First-principles data

According to r2SCAN+rVV10, Pb31FeSe32 (space group Pm-3m) has a total magnetic moment per atom of 0.00 μB per atom.

According to r2SCAN+rVV10, KMg5Pt2 (space group Immm) has a total magnetic moment per atom of 0.00 μB per atom.

At the r2SCAN level, Ba2YTi3O8 (space group P4/mmm) (remark: the magnetic order is undecided) shows a total magnetic moment per atom of 0.02 μB per atom.

At the r2SCAN+rVV10 level, monazite-type SrSeO4 shows a total magnetic moment per atom of 0.00 μB per atom.

According to r2SCAN, Hg12Cd11BO24 (space group C2/m) has a total magnetic moment per atom of 0.00 μB per atom.

According to r2SCAN, Sr4CuZnW2O12 (space group P4/m) has a total magnetic moment per atom of 0.00 μB per atom.

At the PBEsol level, Ti3Ta2C4 (space group C2/m) shows a total magnetic moment per atom of 0.00 μB per atom.

At the PBEsol level, orthorhombic CaHfO3 shows a total magnetic moment per atom of 0.00 μB per atom.

According to r2SCAN, TbCoSi (space group Pnma) (remark: 4f moments left out) has a total magnetic moment per atom of 0.00 μB per atom.

According to r2SCAN, LaPdIn (space group P-62m) has a total magnetic moment per atom of 0.00 μB per atom.

According to HSEsol, LuBi7Zn16V8O48 (space group P1) has a total magnetic moment per atom of 0.00 μB per atom.

At the r2SCAN level, EuY (space group R3m) shows a total magnetic moment per atom of 0.00 μB per atom.

According to r2SCAN+rVV10, K7Al2Sb5 (space group P21/m) has a total magnetic moment per atom of 0.00 μB per atom.

At the r2SCAN level, CaMnC (space group P4/nmm) shows a total magnetic moment per atom of 0.00 μB per atom.

According to r2SCAN, Fe12GaSi3 (space group R-3m) has a total magnetic moment per atom of 1.71 μB per atom.

According to r2SCAN, Ca3TaN3 (space group Cmcm) has a total magnetic moment per atom of 0.00 μB per atom.

According to r2SCAN, NaMgAu5 (space group I-4m2) has a total magnetic moment per atom of 0.00 μB per atom.

According to r2SCAN+U, CaZn15V16O48 (space group P1) (remark: the magnetic order is undecided) has a total magnetic moment per atom of 0.20 μB per atom.

At the r2SCAN+rVV10 level, Pr2GaAl2Ge (space group Pmm2) (remark: 4f moments left out) shows a total magnetic moment per atom of 0.00 μB per atom.

According to r2SCAN, Bi12MnTa3O28 (space group P1) (remark: the magnetic order is undecided) has a total magnetic moment per atom of 0.05 μB per atom.

At the r2SCAN level, Zr5MnSb2 (space group I4/mcm) shows a total magnetic moment per atom of 0.00 μB per atom.

At the r2SCAN+rVV10 level, MgZn4Te5 (space group I-4m2) shows a total magnetic moment per atom of 0.00 μB per atom.

According to r2SCANh, Cd16Be7SnO24 (space group Pm) has a total magnetic moment per atom of 0.00 μB per atom.

At the r2SCAN level, CoGa2Al6 (space group P-62m) shows a total magnetic moment per atom of 0.00 μB per atom.

At the r2SCAN level, DyZrPd6 (space group P4/mmm) (remark: 4f moments left out) shows a total magnetic moment per atom of 0.00 μB per atom.

At the r2SCAN+rVV10 level, BaLaTe4 (space group C2/m) shows a total magnetic moment per atom of 0.00 μB per atom.

According to r2SCAN+rVV10, Y6Fe2In (space group Immm) (remark: the magnetic order is undecided) has a total magnetic moment per atom of 0.23 μB per atom.

According to HSE06, Ca3In2O6 (space group I4/mmm) has a total magnetic moment per atom of 0.00 μB per atom.

According to r2SCAN+rVV10, Mg3HgSe4 (space group P-43m) has a total magnetic moment per atom of 0.00 μB per atom.

At the HSE06 level, CuInTe2 (space group I-42d) shows a total magnetic moment per atom of 0.00 μB per atom.

According to r2SCAN, NaP (space group P212121) has a total magnetic moment per atom of 0.00 μB per atom.

According to r2SCAN, Ho5SiS4 (space group I4/m) (remark: 4f moments left out) has a total magnetic moment per atom of 0.00 μB per atom.